Calculations on La2Ag (space group I4/mcm) with r2SCAN yield a mean Bader charge on lanthanum atoms of 0.54 e and a mean Bader charge on silver atoms of -1.08 e.
With r2SCAN, we obtain for Nb₄BBi₂ (space group I4/m) a worst-axis resistivity scaling figure of merit ρ0 × λ of 32.7 ×10⁻¹⁶ Ω m².
Calculations on Mg₃RhCu (space group Cmcm) with r2SCAN yield a zz component of the Rh electric-field-gradient tensor in its principal axis system of -1.45 ×10²¹ V/m², an asymmetry parameter of the electric field gradient at Rh of 0.26, a zz component of the Cu electric-field-gradient tensor in its principal axis system of 0.45 ×10²¹ V/m², an asymmetry parameter of the electric field gradient at Cu of 0.24, a modulus of the copper nuclear quadrupole coupling e²Qq/h of 2.38 MHz and a highest Cu NQR frequency of 1.20 MHz.
Calculations on CaY₂Se₄ (space group P2/m) with r²SCAN+rVV10 yield an effective mass of holes at an angle of 14° to [101] of 0.65 m_0, an effective mass of holes at an angle of 13° to [101̄] of 1.1 m_0 and an effective mass of holes in the b direction of 1.8 m_0.
Calculations on CuNiI₄ (space group C2) with r²SCAN+U+rVV10 yield an electron effective mass m* of 4.60 m_0.
Calculations on C₂H₄CdIN₅ (space group P2₁/c) with r²SCAN+rVV10 yield a Bader volume averaged over Cd sites of 19.7 Å3, a Bader volume averaged over C sites of 5.0 Å3, a Bader volume averaged over N sites of 14.9 Å3, a Bader volume averaged over H sites of 3.7 Å3 and a Bader volume averaged over I sites of 52.9 Å3.
Calculations on AcFeSbO₆ (space group P3̄1c) with r²SCAN+U shifted to the HSE06 gap yield a n(0) of 2.21, a high-frequency relative permittivity of 4.88, an optical constant n at 589 nm of 2.21, a birefringence Δn at long wavelengths of 0.307, a birefringence Δn at 589 nm of 0.800 and a photon energy hν at the 1 per micron onset of direct absorption of 1.55 eV.
Calculations on NaBr·H₂O (space group Pmma) with r²SCAN+rVV10 yield a calculated smallest valence-to-conduction band separation at the same k-point of 4.96 eV.
Calculations on Ta₃C₂ (space group P3̄m1) with r2SCAN yield a real part of the dielectric function at 633 nm of 3.0 and an imaginary part of the dielectric constant at a wavelength of 633 nm of 21.
Calculations on AuRu₂O₃F₆ (space group Cm) with r2SCAN yield a volume of 14.5 Å³/atom.
Calculations on Ca2PdGe3 (space group P6/mmm) with r2SCAN yield an imaginary dielectric function ε2 (interband only) at 0.5 eV of 24, an imaginary dielectric function ε2 (interband only) at 0.75 eV of 17, an imaginary dielectric function ε2 (interband only) at 1 eV of 12, an imaginary dielectric function ε2 (interband only) at 1.25 eV of 11, an imaginary dielectric function ε2 (interband only) at 1.5 eV of 11 and an imaginary dielectric function ε2 (interband only) at 2 eV of 12.
Calculations on Ba₂PtAs₃ (space group Fmmm) with r²SCAN+rVV10 yield a barium 5d density of states at the Fermi energy per eV per barium atom of 0.26, a platinum 5d density of states at the Fermi energy per eV per platinum atom of 0.37, an arsenic 4s density of states at the Fermi energy per eV per arsenic atom of 0.026 and an arsenic 4p density of states at the Fermi energy per eV per arsenic atom of 0.49.
With r²SCAN+rVV10, we obtain for CaIn2Te4 (space group I-4) an In–Te nearest-neighbor distance of 2.79 Å and a Ca–Te nearest-neighbor distance of 3.17 Å.
With r2SCAN, we obtain for Ba₂MgIn₂ (space group C2/m) a zz component of the Mg electric-field-gradient tensor in its principal axis system of 0.52 ×10²¹ V/m², an asymmetry parameter of the electric field gradient at Mg of 0.53, a modulus of the magnesium nuclear quadrupole coupling e²Qq/h of 2.49 MHz and a highest Mg NQR frequency of 0.711 MHz.
With r²SCAN+U+rVV10 shifted to the HSE06 gap, we obtain for TlPbVCl₆ (space group P312) a n(0) of 1.92, a high-frequency relative permittivity of 3.68, an optical constant n at 589 nm of 2.00, a birefringence Δn at long wavelengths of 0.080, a birefringence Δn at 589 nm of 0.125 and a photon energy hν at the 1 per micron onset of direct absorption of 2.45 eV.
With r2SCAN, we obtain for Sr3MoO6 (space group P1) a volume of 14.2 Å³/atom.
Calculations on EuNi₅P₃ (space group Cmcm) with r2SCAN yield a modulus of rigidity (G) of 77.5 GPa, an E-modulus of 201 GPa, a ν of 0.30, a crystallographic density Dx of 7.55 g/cm^3, a bulk modulus B of 163 GPa and a universal anisotropy index A^U of 0.21.
Calculations on TiTa₄Ir₅ (space group P4/mmm) with r2SCAN yield a mean Bader charge on titanium atoms of 1.55 e, a mean Bader charge on tantalum atoms of 1.30 e and a mean Bader charge on iridium atoms of -1.35 e.
Calculations on ScPd₂Zn (space group I4/mmm) with r2SCAN yield an imaginary dielectric function ε2 (interband only) at 3 eV of 11 and an imaginary dielectric function ε2 (interband only) at 5 eV of 10.
Calculations on CaInF₅ (space group Immm) with r²SCAN shifted to the HSE06 gap yield a photon energy hν at the 1 per micron onset of direct absorption of 7.79 eV, a calculated absorption onset relative to the band gap of 0.43 eV, a photon energy hν at the 10 per micron onset of direct absorption of 8.42 eV, a direct contribution to the absorption coefficient at 589 nm of 0.00 per μm and an ideal solar cell efficiency η (thickness L = 0.5 μm, direct absorption) of 0.0 %.
With r2SCAN, we obtain for Ca₄Rh₇Sb₆ (space group Im3̄m) a Rh–Sb nearest-neighbor distance of 2.69 Å and a Ca–Rh nearest-neighbor distance of 3.09 Å.
Calculations on Sr₂CuH₆ (space group I4/mmm) with r2SCAN yield an imaginary dielectric function ε2 (interband only) at 3 eV of 1.5 and an imaginary dielectric function ε2 (interband only) at 5 eV of 2.4.
With r2SCAN, we obtain for PbY₃O₆ (space group R3̄) a mean Bader charge on lead atoms of 1.69 e, a mean Bader charge on yttrium atoms of 2.22 e and a mean Bader charge on oxygen atoms of -1.39 e.
With r2SCAN, we obtain for Sr₂Ir₄ZnSn₃ (space group P4̄m2) a Bader volume averaged over Sr sites of 18.2 Å3, a Bader volume averaged over Ir sites of 26.0 Å3, a Bader volume averaged over Zn sites of 14.6 Å3 and a Bader volume averaged over Sn sites of 19.7 Å3.
With r2SCAN, we obtain for La7In3N2 (space group Cmmm) a ħω_p of 2.70 eV, an rms band velocity at the Fermi level of 3.32 ×10⁵ m/s, a ρ0λ product of 23.6 ×10⁻¹⁶ Ω m², an ωp,min of 2.16 eV, a ħω_p (max) of 3.10 eV and an electrical resistivity times electron mean free path (ρ·λ) for transport along the best axis of 17.6 ×10⁻¹⁶ Ω m².
Calculations on Y2FeNiSi4 (space group Amm2) with r2SCAN yield a volume of 16.4 Å³/atom.
With r²SCAN+rVV10, we obtain for WTe₂ (space group P6̄m2) a calculated E_gap of 1.13 eV. As measured, WTe2 (1T') has a band gap of 0.06 eV (monolayer, film, epitaxial, approximate, spin-orbit gap, STS and ARPES).
Calculations on Cs₂Rb₅Au₃O₂ (space group I4/mmm) with r2SCAN yield a Bader volume averaged over Cs sites of 42.1 Å3, a Bader volume averaged over Rb sites of 28.8 Å3, a Bader volume averaged over Au sites of 53.1 Å3 and a Bader volume averaged over O sites of 20.3 Å3.
With r²SCAN+rVV10 shifted to the HSE06 gap, we obtain for PbSnBr₄ (space group P2/m) a photon energy hν at the 1 per micron onset of direct absorption of 3.17 eV, a calculated absorption onset relative to the band gap of 0.44 eV, a photon energy hν at the 10 per micron onset of direct absorption of 3.68 eV, a direct contribution to the absorption coefficient at 589 nm of 0.00 per μm and an ideal solar cell efficiency η (thickness L = 0.5 μm, direct absorption) of 3.3 %.
With r2SCAN, we obtain for Sr2Ag4In3Ga (space group P-4m2) a modulus of the gallium nuclear quadrupole coupling e²Qq/h of 14.0 MHz and a highest Ga NQR frequency of 6.99 MHz.
With r²SCAN shifted to the HSE06 gap, we obtain for LuAg₂ScO₄ (space group P3̄m1) an ordinary refractive index at 589 nm of 2.25 and a refractive index for 589 nm light polarised parallel to the c-axis of 2.15.
Calculations on CaThCl₆ (space group R3̄) with r²SCAN+rVV10 yield a zz component of the Ca electric-field-gradient tensor in its principal axis system of -0.116 ×10²¹ V/m², an asymmetry parameter of the electric field gradient at Ca of 0.00, a modulus of the calcium nuclear quadrupole coupling e²Qq/h of 0.115 MHz, a highest Ca NQR frequency of 0.025 MHz, a zz component of the Th electric-field-gradient tensor in its principal axis system of -3.09 ×10²¹ V/m² and an asymmetry parameter of the electric field gradient at Th of 0.00.